Simulation summary

Formula	Symmetry	System	Functional	Remark	Result
adsorbate-free wurtzite ZnO(10$\bar{1}$0)	-	reaction Zn* + 2 HCl(g) + 2 NH3(g) → Zn vacancy holding 2 H + ZnCl2(NH3)2(g) at a top Zn atom (originally bonded to 3 O), cell area 1.34 nm²	RPBE//r²SCAN+rVV10	not checked against measurements	overall reaction energy per atom removed -2.75 eV
polar dissociation of an isolated GeF$_3$(NH$_2$) molecule to GeF$_3$⁻ and NH$_2$⁺ by electron impact	-	-	CCSD(T)//ωB97X-D3(BJ)	not checked against measurements	thermochemical threshold energy at 0 K 11.35 eV
the reaction Rh(CH3CH(CH2)CH3)Cl2* + H* → RhCl2* + CH3CH(CH3)CH3* on Al/Rh-terminated RhAl(110)	-	-	harmonic transition-state theory on optB88-vdW//rev-vdW-DF2	the same calculation in rev-vdW-DF2 missed its lab check on barriers	log10 of the forward rate constant in s⁻¹ (200 °C, per site at unit coverages) 5.5; log10 of the forward rate constant in s⁻¹ (300 °C, per site at unit coverages) 6.9; log10 of the forward rate constant in s⁻¹ (400 °C, per site at unit coverages) 7.9; log10 of the backward rate constant in s⁻¹ (300 °C, per site at unit coverages) 1.3
α-quartz silicon dioxide	-	Al at the Si position neighboring As at the Si position, charge +1, spin 1/2, about C1 symmetry, nucleus: Si with 4 O at 1.59 to 1.68 Å, 1.68 Å from the atom with the most spin	PBEsol on HSE06 geometries	HSE06, which gave the structure, may spread the hole too far; the isotropic part lacks core polarization	isotropic ²⁹Si hyperfine coupling a 18.5 MHz; axial ²⁹Si hyperfine coupling b (A∥ = a + 2b) -0.45 MHz
Ga$_2$O$_3$ (amorphous)	-	O atom (bonded to 3 Ga; 3.18 Å from the defect) at an O vacancy holding one H (charge +1; as H on metal; the missing O was bonded to 3 Ga; nearest metals Ga at 1.7 Å, Ga at 2.5 Å, Ga at 2.6 Å, Ga at 3.6 Å and Ga at 3.6 Å)	DFT (r2SCAN)	such values missed their lab check; a learned potential made the glass; includes a lasting rearrangement of the glass; the sign means little, as η is near 1	quadrupole coupling C_Q of ¹⁷O 3.64 MHz; field-gradient asymmetry η 0.95
diamond cubic Si	Fd-3m	interstitial Zr, in its lowest form at each charge	hybrid DFT (HSE06)	the spin is unsure	lowest principal value of the elastic dipole (positive if it expands the crystal) (charge 0) 7.6 eV; middle principal value of the elastic dipole (positive if it expands the crystal) (charge 0) 8.2 eV; highest principal value of the elastic dipole (positive if it expands the crystal) (charge 0) 8.2 eV
indium gallium zinc oxide	P2/m, monoclinic	Sn at the In position neighboring a Zn-on-Ga antisite, Ga and Zn ordered in rows, charge +1, spin 1/2, on the In site with 6 O at a mean 2.19 Å, about Cs symmetry, nucleus: Zn with 5 O at 1.96 to 2.19 Å, 2.07 Å from the atom with the most spin, mean of 2 alike	hybrid DFT (HSE06)	-	quadrupole coupling eQVzz/h of ⁶⁷Zn 19.0 MHz; field-gradient asymmetry η 0.31; net spin on the atom (in its Voronoi cell) -0.002 electrons; net s spin on the atom (in its PAW sphere) -0.003 electrons; net p spin on the atom (in its PAW sphere) -0.005 electrons; net d spin on the atom (in its PAW sphere) 0.005 electrons
amorphous Si$_3$N$_4$ slab bearing 4.3 NH$_2$ and 4.3 NH per square nanometer of surface	-	etch step (*N)2SiF2 + HF(g) → (*N)SiF3 + *NH (HF breaking the Si-N back bond, with a neighbouring group of the surface as the proton's relay; once the site has reacted with 1 HF; the site also has a dative bond to *NH), at the Si that starts bonded to F at 1.64, F at 1.68, N at 1.86, N at 1.96 and N at 1.97 Å, whose 1.86 Å bond breaks, 1.16 nm² cell	RPBE//r²SCAN+rVV10	not checked against measurements; its edge-sharing tetrahedra may be unusually reactive; one patch of a glass that a learned potential made; one site of one small amorphous model; other bonds change too; the surface is metastable, as it has a lower form	reaction energy (from the separated reactants to the product) -3.62 eV
SiMe3(NMe2) adsorbed on bare RuO2(110)	-	coverage 0.85 per nm², reacted: split into SiC3H9 (on O) and C2H6N (on Ru), 1 Si-N bond opened	r²SCAN+rVV10	this method missed its lab check; the slab's magnetism is unchecked; the slab's magnetism is probably much exaggerated; other products may be lower	reactive adsorption energy from the gas (negative if exothermic) -3.32 eV
germanium	Fd$\bar{3}$m, cubic	ordered alloy with Mg substituting for 1 of 16 Ge atoms, cell formula Ge$_{15}$Mg, SG F$\bar{4}$3m, charge 0, shear plane (111), shear direction [11$\bar{2}$], other σ$_{ij}$ = 0	DFT (r2SCAN)	-	strain normal to the plane (at 21% shear strain) 0.0 %; strain normal to the plane (at 24.5% shear strain) -0.1 %; strain normal to the plane (at 25.8% shear strain) 0.0 %; strain normal to the plane (at 28% shear strain) 0.0 %; strain normal to the plane (at 31.5% shear strain) 0.0 %
oxygen vacancy (V_O) in amorphous gallium zinc oxide with Ga:Zn = 1:1	-	sample-averaged	HISS + transition-state theory with r²SCAN prefactors	a learned potential made the glass; not checked against measurements	log10 of the defect's diffusivity in cm²/s (charge +2, at 100 °C) -27.7; log10 of the defect's diffusivity in cm²/s (charge +2, at 200 °C) -22.0; log10 of the defect's diffusivity in cm²/s (charge +2, at 300 °C) -18.3; log10 of the defect's diffusivity in cm²/s (charge +2, at 400 °C) -15.8
a free-standing (011) film of 8 cation layers cut from polar orthorhombic (Pca21) HfO2	-	polar axis c, with 4 H2O taken up on each face per 37 Å² cell	r²SCAN+rVV10	not checked against measurements	effective coordination number in cation layer 7 (counted from the polarization's positive face) 6.7; effective coordination number in cation layer 8 (counted from the polarization's positive face) 6.6
the aqueous cleavage of the Si-N bond of Si(NHSiH3)(OSiH3)(OH)-NHSiH3 (a cluster model of silicon oxynitride) by acid hydrolysis with H3O⁺	-	3 further explicit waters, etchant at 1 mol/L, associative path	ωB97M-V/SMD//B3LYP-D4	this method missed its lab check	electronic energy of the third intermediate relative to the separated reactants (adduct) -87.1 kJ/mol; electronic energy of the fourth transition state relative to the separated reactants (Si-N breaks) -56.1 kJ/mol; electronic energy of the product complex relative to the separated reactants -97.4 kJ/mol
4H-carborundum	-	vanadium at the Si position, 1×10²⁰ defects per cm³ on Si k sites of the 4H polytype, -1 charge state, 2 unpaired electrons each, excluding scattering by free carriers, orientationally averaged	r²SCAN + T-matrix and Boltzmann transport	this method missed its lab check on dopants that give free carriers; the defect's scattering is probably a little low; leaves out scattering by the defect's spin or reorientation	lattice thermal conductivity at 300 K (with only the defect's force-constant change) 273 W/(m K)
reaction Ir(CO)(PF$_3$)(g) → Ir(CO)(g) + PF$_3$(g)	-	-	CCSD(T)//ωB97X-D3(BJ)	not checked against measurements	bond dissociation energy at 0 K 1.83 eV
Bi at the fcc Cu Σ9 (221)[1$\bar{1}$0] symmetric tilt GB	-	0.77 nm² per solute atom	RPBE	only its sign in r2SCAN was checked against measurements	Rice-Wang change in the work of separation per solute atom (negative if embrittling) (solute at its most stable site on either fracture surface) -1.96 eV
gas-phase reaction Ti(nPr)(OMe)3 → TiH(OMe)3 + propene	-	-	PBE0-D3(BJ)	not checked against measurements	reaction enthalpy at 298 K 124.2 kJ/mol; reaction entropy at 298 K and 1 bar 162 J/(mol K)
hP12-tungsten diboride	-	-	r²SCAN+rVV10//rev-vdW-DF2	not checked against measurements	formation energy -0.34 eV per atom
amorphous SiCN:H with a hydrogen content of 39 at.% (simulation cell Si$_{36}$N$_{22}$C$_{28}$H$_{54}$)	-	reaction Si-C + NH3 → Si-NH2 + H-C of one molecule with one Si-C bond, one bond chosen as representative, 1.9 Å long, coordination 1 N + 3 C at the attacked Si and 1 H + 3 Si at the leaving C, angles to the bond at that C 104°, 110°, 121°	r²SCAN+rVV10	this method missed its lab check on reaction energies; the glass is a bond-switching model	reaction energy (from the free gas and the empty glass, negative if favourable) 1.72 eV
amorphous In-Ga-Zn oxide (In:Ga:Zn = 4:2:3)	-	In atom (with a share of the trapped electrons; neighbours O at 2.07, 2.16, 2.19 and 2.23 Å; nearest metal In at 2.94 Å; 2.0 Å from the defect) at an O vacancy (charge 0; the missing O was bonded to 3 In; nearest metals In at 1.6 Å, In at 2.0 Å, In at 2.2 Å, Ga at 3.0 Å and Zn at 3.2 Å)	DFT (r2SCAN)	not checked against measurements; a learned potential made the glass; with the core hole its sign may differ	initial-state In 1s binding-energy shift (relative to its element's mean in the defect-free film) 0.34 eV; initial-state In 1s binding-energy shift (relative to the same atom without the defect) 0.33 eV
reaction AlH3(N(CH3)3)* → AlH3* + N(CH3)3* on Al/Ni-terminated NiAl(110) precovered with 22.4 Ni per nm²	-	A = 0.94 nm²	r²SCAN+rVV10//rev-vdW-DF2	the same calculation in rev-vdW-DF2 missed its lab check on clean surfaces' barriers; a bond is so stretched that an adsorbate may be little more than its pieces; may include the slab's own magnetism; an adsorbed state may be short-lived; it may split as it lands; the barrier may be far too high, as the path may not begin at the reactant's lowest pose; only an estimate, as no saddle converged	activation barrier from the adsorbed reactant 1.15 eV
aluminium	Fm$\bar{3}$m, cubic	Re substituting for Al at the (111) coherent twin boundary	r²SCAN (VASP)	-	Bader charge of Re (on the site nearest the fault plane) -4.9 e; shortest Re-Al distance (on the site nearest the fault plane) 2.745 Å; displacement of Re off its site (on the site nearest the fault plane) 0.00 Å; Bader charge of Re (far from the fault) -5.1 e; shortest Re-Al distance (far from the fault) 2.744 Å; displacement of Re off its site (far from the fault) 0.00 Å
the gas-phase dissociation MgCl(NCO) → Mg(NCO) + Cl	-	-	r²SCAN-D4//ωB97X-D3(BJ)	not checked against measurements	bond dissociation energy at 0 K 4.70 eV
CH$_4$* on Rh(211)	-	-	detailed balance with unit sticking on rev-vdW-DF2	this method missed its lab check on binding energies	log10 of the desorption rate constant in s⁻¹ (200 °C) 11.2; log10 of the desorption rate constant in s⁻¹ (300 °C) 11.5; log10 of the desorption rate constant in s⁻¹ (400 °C) 11.7